DFT results

When a sheet of WMoTe4 is calculated with DFT-PBE, the lattice constant a is 3.556 Å, the lattice constant b is 6.160 Å, the mean distance to the nearest neighbour is 2.737 Å and the height between the outermost atoms is 3.624 Å.